DFT results

When Ac3Cu2CmO8 [P4mm] is calculated with r2SCAN+U, the minimum copper–oxygen bond distance d_min is 2.02 Å, the minimum Cm–O interatomic distance is 2.34 Å and the minimum actinium–oxygen bond distance d_min is 2.44 Å. When NiRh5Zn4 [P4/mmm] is calculated with r²SCAN, the minimum nickel–rhodium bond distance d_min is 2.54 Å and the minimum rhodium–zinc bond distance d_min is 2.57 Å. When MnCrWTi [F-43m] is calculated with r²SCAN, the minimum titanium–chromium bond distance d_min is 2.59 Å, the minimum titanium–manganese bond distance d_min is 2.59 Å and the minimum tungsten–chromium bond distance d_min is 2.59 Å. We ran r²SCAN on DyPm2Li3S6 [C2/m] and found that its minimum lithium–sulfur bond distance d_min is 2.70 Å, its minimum dysprosium–sulfur bond distance d_min is 2.74 Å and its minimum promethium–sulfur bond distance d_min is 2.81 Å. We ran r²SCAN on InCa3N3 [P6_3/m] and found that its minimum indium–nitrogen bond distance d_min is 2.10 Å and its minimum calcium–nitrogen bond distance d_min is 2.40 Å. When TiZr4Te8 [R-3m] is calculated with r2SCAN+rVV10, the minimum titanium–tellurium bond distance d_min is 2.82 Å and the minimum zirconium–tellurium bond distance d_min is 2.89 Å. When RuK3H7 [Fmm2] is calculated with r²SCAN, the minimum ruthenium–hydrogen bond distance d_min is 1.64 Å and the minimum potassium–hydrogen bond distance d_min is 2.55 Å. When HgSiF6 [R-3] is calculated with r²SCAN, the minimum silicon–fluorine bond distance d_min is 1.69 Å and the minimum mercury–fluorine bond distance d_min is 2.32 Å.